First-principles data

With transition-state theory on HSE06-D3(BJ)//r2SCAN+rVV10, we obtain for the etch step (*N)2Si(OH)2 + H2O(g) + H2O(g) → (*N)Si(OH)3 + *NH + H2O(g) (H2O breaking the Si-N back bond, with a second H2O as the proton's relay; once the site has reacted with 1 H2O) on (10-10) face of beta-Si3N4 carrying 4.5 NH2 and 4.5 NH groups per square nanometer (1.32 nm² cell) (remark: r2SCAN+rVV10 missed its lab check on barriers) a decadic logarithm of the barrier-crossing rate constant in s⁻¹ from the adsorbed state at 25 °C of -33.4, a decadic logarithm of the barrier-crossing rate constant in s⁻¹ from the adsorbed state at 250 °C of -14.3 and a decadic logarithm of the barrier-crossing rate constant in s⁻¹ from the adsorbed state at 600 °C of -4.2.
Calculations on a Pt(Ga) center in ZnInGaO4 (indium gallium zinc oxide) (#160) (ordered model, neutral, 1 unpaired electron, averaged over directions) with HSE06 (partly with r2SCAN force constants) + T-matrix and Boltzmann transport (remark: the same calculation in r2SCAN missed its lab check; leaves out scattering by the defect's spin or reorientation; the real, disordered material conducts heat much less well) yield a 300 K lattice thermal conductivity at a defect density of 1E17 cm-3 of 24.6 W/m·K, a kL (300 K, defect conc. 1e18 cm⁻³) of 24.4 W/m·K, a κph (T = 300 K, n_def = 1 × 10¹⁹ cm⁻³) of 22.7 W/m·K, a phononic thermal conductivity at 300 K with 1 × 10²⁰ defects per cubic centimeter of 16.8 W/m·K and a lattice thermal conductivity κL (300 K, 1e21 defects/cm³) of 8.73 W/m·K.
With r2SCAN+rVV10//rev-vdW-DF2, we obtain for CH2C(C)CH adsorbed on Al/Cu-terminated η2-CuAl(001) (axes b < c < a) (remark: the same calculation in rev-vdW-DF2 missed its lab check) an E_f (vs. CH4(g), H2(g)) of 6.37 eV.
With ωB97X-D3(BJ), we obtain for gaseous Zn((CH3)3CNH)(C2H5) an electric dipole moment of 0.20 D.
Calculations on the Si–Si oxidation reaction between the ClO⁻ anion and the SiH(SiH3)F–SiH3 molecular cluster model of silicon in water (3 further explicit waters, etchant at 1 mol/L, multistep oxidation) with ωB97M-V/SMD//B3LYP-D4 (remark: this method missed its lab check) yield an electronic energy of the entrance-channel complex relative to the separated-reactant asymptote of -39.4 kJ mol⁻¹, a ΔE_elec of the intermediate (adduct) vs. separated reactants of -74.2 kJ mol⁻¹, an electronic energy of the second transition state relative to the separated reactants (Si-O forms, Si-Si breaks and O-Cl breaks) of -34.8 kJ/mol and an E_elec(PC) rel. to isolated reactants of -570.2 kJ mol⁻¹.
Calculations on a free-standing (001) slab of antipolar orthorhombic (Pbca) Hf0.5Zr0.5O2 with 6 cation layers (indexed on a 10.0 × 5.2 × 5.1 Å cell, Hf and Zr in alternate planes, bare, doped with 2 Gd for Hf and 1 O vacancy per 53 Å² cell, dopants in the middle layers) with one-shot HSE06 on r2SCAN+rVV10 orbitals and geometries (remark: not checked against measurements; the doped film is only metastable; includes a rearrangement of a face) yield a dopant solution energy (bixbyite Gd2O3 consumed, monoclinic HfO2 formed) of 0.219 eV per Gd.
Calculations on one impact of a neutral 50 eV Ar atom on monolayer hexagonal BN (h-BN), freestanding (incident along the normal, aimed at a point 0.1 Å from the highest B atom, on a line that passes 0.10 Å from B at the top and 1.38 Å from N at the top, slab at 0 K) with r2SCAN molecular dynamics (remark: not checked against measurements; one trajectory, not a mean) yield a number of slab bonds broken and not re-formed between the remaining atoms after relaxation of 0.00.
Calculations on a Ga atom (bonded to 5 O; 3.99 Å from the defect) at an O vacancy holding two H (charge +2; as one H on metal and a hydroxyl; the missing O was bonded to 3 Ga; nearest metals Ga at 1.8 Å, Ga at 2.1 Å, Ga at 2.1 Å, Ga at 3.1 Å and Ga at 3.6 Å) in amorphous oxide of In and Ga in the atomic ratio 1:5 with LAK on r2SCAN geometries (remark: such values missed their lab check; a learned potential made the glass; the sign means little, as η is near 1) yield a C_Q (e²qQ/h) of ⁷¹Ga of -12.6 MHz.
Calculations on the C(O)–La(Zr) complex in baddeleyite (zirconium dioxide) (charge 0, at a 4-fold site of O, C1 symmetry, local vibrational mode: the 2nd highest of 2, an asymmetric Zr-C-Zr stretch) with PBEsol at r2SCAN's lattice (remark: its lab check passed, but had no case like this; may lie within the host's longitudinal optical band) yield an ω_harm of 796 1/cm.
With r2SCAN+rVV10, we obtain for W on Hf's site near the interface of amorphous HfO2 on monolayer WS2 (2.2 Å into the amorphous HfO2 from interface 1, at a site bonded to 7 O) (remark: one site in one model; one charge is only metastable; the defect moves or rebonds away from this site; not converged with the cell's size; its depth differs with its charge; the same calculation in HSE06 missed its lab check) an energy separation from the monolayer WS2 VBM up to the (+1/0) transition level of 1.93 eV and an energy separation from the monolayer WS2 VBM up to the (+1/-1) transition level of 1.81 eV.
With RPBE, we obtain for Ni (nickel) (#225) (in shear on (111) along [1-10], other stresses relaxed) (remark: the same calculation in PBEsol missed its lab check) a theoretical strength in shear τth (first local maximum of the Cauchy stress) of 5.84 GPa.
With PBEsol ΔSCF on r2SCAN geometries, we obtain for the v(W)–H(i) complex in 2H-tungsten diselenide (2H polytype, at the measured lattice, charge +1, atom: Se with 1 H at 1.49 Å and 2 W at 2.56 Å, 1.5 Å from the defect) (remark: such values missed their lab check, which had only other elements; the ground state's spin is unsure; less sure, as charge may have moved towards the hole) a binding-energy shift of the Se 3d photoemission peak from its position in the defect-free material of 0.81 eV.